1. NH on CsCl-type RuSi(110) with mixed Ru/Si termination, 0.97 nm² cell: rev-vdW-DF2 (remark: not checked against measurements; the surface itself rearranges; lies above a mixture of thinner and denser layers in rev-vdW-DF2) integral formation energy per adsorbate at 9.3 nm⁻², NH3(g)/H2(g) references 0.01 eV, integral formation energy per adsorbate at 13.4 nm⁻², NH3(g)/H2(g) references 0.15 eV
2. nonpolar o-phase (Pbcn) ZrO2 (011) film with 12 layers of metal ions and vacuum on both sides, indexed on a 5.0 × 5.6 × 5.2 Å cell, bare: one-shot HSE06 on r²SCAN+rVV10 orbitals and geometries (remark: not checked against measurements; the Pbcn crystal isn't quite a minimum; the film left that phase as it relaxed, and what it became depends on the search) slab energy in excess of the bulk crystal divided by the total area of both surfaces 1.542 J m⁻², E_rel (reference: bulk monoclinic P21/c) 416.8 meV per cation
3. amorphous InGaZnO4 of low density (4.75 g/cm³), O atom (bonded to 2 In and 1 Ga at 1.85 to 2.11 Å), defect-free, quenched sample 5: LAK on r²SCAN geometries (remark: such values missed their lab check; a learned potential made the glass) ¹⁷O quadrupolar coupling constant C_Q 5.10 MHz
4. HfO2 in the polar orthorhombic phase (space group Pca2_1, No. 29) with uncompensated V_O on 3.12% of O sites, (111) film at +2% biaxial strain, Hf32O62 cell, single domain, axis 1 the long one and 3 along the polarization as counted from fluorite: r2SCAN (remark: not checked against measurements) elastic constant C44 89 GPa, elastic constant C55 70 GPa, elastic constant C66 117 GPa
5. Zn at the Σ11 (113)[1-10] symmetric tilt grain boundary of fcc Ir, most stable site, one solute atom per 0.86 nm²: r2SCAN smallest Zn-Ir spacing around the Zn solute 2.55 angstrom, net atomic charge of the Zn solute (Bader) 0.67 e, Zn solute Voronoi volume 14.7 Å^3
6. clean TiSi2(001) with the C54 structure, reaction Hf(NEtMe)4 → Hf(NEtMe)3* + NEtMe* (with further changes of bonds; Hf(NEtMe)4 = tetrakis(ethylmethylamido)hafnium), 1.57 nm² cell: rev-vdW-DF2//r²SCAN+rVV10 (remark: r2SCAN+rVV10 missed its lab check on barriers; its electronic state is in doubt; other bonds change too; the saddle may be that of another motion; the slab has a lower form) transition-state energy relative to the separated reactants -2.55 eV
7. amorphous Ga-Zn oxide (Ga:Zn = 1:1), Ga atom (bonded to 5 O at 1.87 to 2.09 Å), defect-free, quenched sample 2: HSE06 on r²SCAN geometries (remark: such values missed their lab check; a learned potential made the glass) gallium-71 quadrupolar coupling C_Q -24.7 MHz
8. LaAuCd (P-62m), r2SCAN structure: PBEsol + Boltzmann transport with a constant mean free path (remark: not checked against measurements) transverse orbital magnetoresistance Δρ/ρ at Bλ = 100 T nm (averaged over three axes) 1.9 %, transverse orbital magnetoresistance Δρ/ρ at Bλ = 1000 T nm (averaged over three axes) 58 %, longitudinal orbital magnetoresistance Δρ/ρ at Bℓ = 100 T nm, averaged over three axes 0.85 %, longitudinal orbital magnetoresistance Δρ/ρ at Bℓ = 1000 T nm, averaged over three axes 17 %
9. amorphous In-Ga oxide (In:Ga = 2:1), O atom (bonded to 4 In; 2.94 Å from the defect) at an O vacancy holding two H (charge +2; as one H on metal and a hydroxyl; the missing O was bonded to 4 In; nearest metals In at 2.1 Å, In at 2.2 Å, In at 2.3 Å, In at 2.6 Å and In at 3.6 Å): r2SCAN (remark: not checked against measurements; a learned potential made the glass; without the cell's charged background, about 0.2 eV higher per unit of positive charge; with the core hole its sign may differ) initial-state oxygen 1s core-electron binding energy minus its mean value in the film without defects -0.10 eV, initial-state ΔBE(O 1s) vs. the same atom without the defect 0.11 eV
10. silicon-doped ZrO2, antipolar orthorhombic phase (Pbca), dopant concentration 6.25% of cation sites, clamped to the polar phase's (111) plane at 0% biaxial strain, in its own lowest orientation, one quasi-random Zr30Si2O64 cell: HSE06 on r²SCAN+rVV10 geometries (remark: not checked against measurements) top of the occupied states relative to that of the polar orthorhombic Pca2_1 film, anion-aligned 0.05 eV, E_CBM − E_CBM(polar Pca21 film), aligned at the anions -0.27 eV
11. the gas-phase reaction BEt3 + NH3 → BEt2(NH2) + C2H6: ωB97M(2)//PBE0-D3(BJ) (remark: not checked against measurements; the barrier from the reactants' complex may be much higher) enthalpy of activation at 298 K (one step, relative to separated reactants) 92.4 kJ mol⁻¹
12. the gas-phase reaction PMe2(NMe2) → PMe2 + NMe2: PBE0-D3(BJ) (remark: not checked against measurements) bond dissociation enthalpy (BDE) at 298 K 276.4 kJ mol⁻¹, reaction entropy at 298 K and 1 bar 187 J/(mol K)
13. β-trisilicon tetranitride (P6_3/m), complex formed by substitutional Ge on the Si site and the O interstitial, charge -1, spin 1/2, about C1 symmetry, nucleus: N with 2 Si at 1.71 to 1.78 Å and 1 Ge at 1.82 Å, 2.17 Å from the atom with the most spin: DD-PBE0 on HSE06 geometries (remark: this charge is never the stable one; the sign means little, as η is near 1) ¹⁴N nuclear quadrupole coupling constant 1.61 MHz
14. CH2OH/NiAl(110) with mixed Al/Ni termination: rev-vdW-DF2 nearest surface Ni distance from adsorbate C 1.99 angstrom, nearest surface Al distance from adsorbate O 1.94 angstrom, C–H bond length in the adsorbate 1.10 angstrom, C–O bond length in the adsorbate 1.52 angstrom, O–H bond length in the adsorbate 0.98 angstrom
15. Zr5SiSb3 (P63/mcm), r2SCAN structure: LAK product of bulk resistivity and electron mean free path for current along a, with constant mean free path 35.0 ×10⁻¹⁶ Ω m², ρλ along the c axis at constant λ 20.2 ×10⁻¹⁶ Ω m², resistivity times electron mean free path (same λ for all states, from the directional mean of the conductivity) 28.1 ×10⁻¹⁶ Ω m²
16. the aqueous equilibrium [Ru(NH3)4(H2O)2]³⁺ + NH3 ⇌ [Ru(NH3)5(H2O)]³⁺ + H2O: PBE0-D3(BJ)/SMD//B3LYP-D4 with no outer waters (remark: the same calculation in ωB97M-V/SMD missed its lab check; the method's mean absolute error on like measurements is 8.8 log units) log10 of the stability constant at 25 °C 9.3